Computed values

SnInCo3S2 (space group #166)
functional: r2SCAN
E_f: -0.33 eV per atom

SnHgTl2Te4 (space group #121)
functional: HSE06
E_f: -0.31 eV per atom